DFT results

With r2SCAN+rVV10 with HSE06 band edges, we obtain for an iridium(111)/sodium fluoride (001) stack an n-type Schottky barrier height of 5.06 eV.

With r2SCAN+rVV10 with HSE06 band edges, we obtain for P-6m2 WN(10-10) on P42/mnm ZnF2(110) (remark: this method failed a lab check: a barrier's change between two metals on one substrate) an n-type Schottky barrier height of 1.52 eV and a p-type Schottky barrier height of 4.63 eV.

With r2SCAN+rVV10 with HSE06 band edges, we obtain for YPd3(110) deposited on zinc selenide (110) (remark: this method failed a lab check: a barrier's change between two metals on one substrate) an n-type Schottky barrier height of 0.998 eV and a p-type Schottky barrier height of 1.34 eV.

With r2SCAN+rVV10 with HSE06 band edges, we obtain for titanium nitride (100) deposited on tetraindium triselenide (010) (remark: this method failed a lab check: a barrier's change between two metals on one substrate) an n-type Schottky barrier height of -0.159 eV and a p-type Schottky barrier height of 0.782 eV.

Calculations on copper on indium phosphide (001) with r2SCAN with HSE06 band edges (remark: this method failed a lab check: a barrier's change between two contacts on one III–V crystal; this method failed a lab check: a barrier's change between two nitrides or other such compounds on Si or Ge) yield an n-type Schottky barrier height of 0.322 eV and a p-type Schottky barrier height of 1.01 eV. Measurements on Cu on InP find a Schottky barrier for electrons of 0.48 eV (n-type) and a Schottky barrier for holes of 0.85 eV ((110) face, 300 K, p-type, chemically etched surface, I-V).

With r2SCAN with HSE06 band edges, we obtain for hafnium on gallium antimonide (001) (remark: this method failed a lab check: a barrier's change between two contacts on one III–V crystal; this method failed a lab check: a barrier's change between two nitrides or other such compounds on Si or Ge) an n-type Schottky barrier height of 0.311 eV and a p-type Schottky barrier height of 0.226 eV.

Calculations on P6/mmm YB2(11-20) on C2/c Ta2O5(110) with r2SCAN+rVV10 with HSE06 band edges (remark: this method failed a lab check: a barrier's change between two metals on one substrate) yield an n-type Schottky barrier height of 0.758 eV and a p-type Schottky barrier height of 3.93 eV.

Calculations on silver(110) deposited on BBO(11-20) with r2SCAN+rVV10 with HSE06 band edges (remark: this method failed a lab check: a barrier's change between two metals on one substrate) yield an n-type Schottky barrier height of 2.72 eV and a p-type Schottky barrier height of 4.01 eV.

With r2SCAN+rVV10 with HSE06 band edges, we obtain for Pt3Sn(111) on NaTaO3(001) (orthorhombic perovskite structure) an n-type Schottky barrier height of 0.706 eV.

Calculations on Immm V3B4(001) on F-43m CdS(100) with r2SCAN+rVV10 with HSE06 band edges (remark: this method failed a lab check: a barrier's change between two metals on one substrate) yield an n-type Schottky barrier height of 0.415 eV and a p-type Schottky barrier height of 1.69 eV.

Calculations on hexagonal niobium nitride (10-10) deposited on SiGe(110) with r2SCAN+rVV10 with HSE06 band edges (remark: this method failed a lab check: a barrier's change between two metals on one substrate) yield an n-type Schottky barrier height of 0.0170 eV and a p-type Schottky barrier height of 0.991 eV.

With r2SCAN+rVV10 with HSE06 band edges, we obtain for Fm-3m Ag(100) on F-43m CuI(110) (remark: this method failed a lab check: a barrier's change between two metals on one substrate) an n-type Schottky barrier height of 1.59 eV and a p-type Schottky barrier height of 0.967 eV.